DFT results

NiSi in Pnma, Cl_i center, kick-out configuration with Cl on the Si site, in equilibrium with 1 bar HCl and 1 bar H2, provided no compound precipitates by PBEsol on rescaled r2SCAN geometries (remark: not checked against measurements; the small cell strains the interstitial, raising its energy) => log10 of the solubility in Cl atoms per host atom (100 °C) -79.0, log10 of the solubility in Cl atoms per host atom (400 °C) -46.0, log10 of the solubility in Cl atoms per host atom (800 °C) -30.5
amorphous 1:2:1 indium-gallium-zinc oxide, Zn atom (bonded to 4 O; 2.44 Å from the defect) at interstitial H (charge +1; as a hydroxyl; nearest metals Ga at 2.3 Å, Zn at 2.4 Å, Ga at 2.5 Å, Zn at 2.7 Å and Ga at 2.9 Å) by DFT (r2SCAN) (remark: not checked against measurements; a learned potential made the glass; without the cell's charged background, about 0.2 eV higher per unit of positive charge; with the core hole its sign may differ) => initial-state Zn 1s binding-energy shift (relative to its element's mean in the defect-free film) 0.46 eV, initial-state Zn 1s binding-energy shift (relative to the same atom without the defect) 0.38 eV
H2O2 on clean Ti(0001), coverage 0.84 per nm², reacted: split into 2 × OH (on Ti), 1 O-O bond opened by r2SCAN+rVV10 (remark: this method missed its lab check; the slab's magnetism is unchecked; the slab's magnetism is probably much exaggerated) => reactive adsorption energy from the gas (negative if exothermic) -9.09 eV
amorphous In-Ga-Zn oxide (In:Ga:Zn = 2:1:1), In atom (bonded to 5 O; 3.48 Å from the defect) at an O vacancy (charge +2; the missing O was bonded to 3 In; nearest metals In at 2.2 Å, In at 2.5 Å, Ga at 2.7 Å, Zn at 2.7 Å and Zn at 2.8 Å) by HSE06 on r2SCAN geometries (remark: such values missed their lab check, which had only other elements; a learned potential made the glass; includes a lasting rearrangement of the glass) => quadrupole coupling C_Q of ¹¹⁵In -66 MHz
the gas-phase dissociation W(CO)(PH3) → W(PH3) + CO by r2SCAN-D4//ωB97X-D3(BJ) (remark: not checked against measurements; a ground state's spin is unsure) => bond dissociation energy at 0 K 2.39 eV
Si3N4 (amorphous, 4.3 NH2 + 4.3 NH per nm²), O atom (in C2F3O2; bonded to C, and to Si of the surface) of reacted CF3COOH (split into C2F3O2 (on Si) and H (on N)), θ = 0.86 nm⁻² by r2SCAN on r2SCAN+rVV10 geometries (remark: one small patch, and a learned potential made the glass; the surface is metastable, as it has a lower form; other products may be lower) => Bader charge of O (ground state) -1.37 e, Bader charge of O (with the core hole, counting its charge) -0.79 e, adsorbate's gain of Bader electrons with the core hole (which overstates the charge transfer) 0.15
wurtzite GaN with 16.7% Zn and 16.7% Zr on the cation sublattice, 0 GPa, one Ga32Zn8Zr8N48 quasirandom supercell, lowest of the unconstrained ferroelectric switching paths found, 48 formula units by DFT (LDA) (remark: not checked against measurements) => switching barrier 87.3 meV per formula unit
Br-covered Mo(110) (3.6 Br atoms per nm² on the terrace), etch step *MoBr + *Br → MoBr2(g) (the Mo is an adatom, and takes Br from the terrace), 1.12 nm² slab cell by transition-state theory on RPBE//r2SCAN+rVV10 (remark: not checked against measurements; the products lie above the transition state) => log10 of the rate constant of crossing the barrier in s⁻¹ (25 °C) 10.9, log10 of the rate constant of crossing the barrier in s⁻¹ (250 °C) 11.6, log10 of the rate constant of crossing the barrier in s⁻¹ (600 °C) 12.0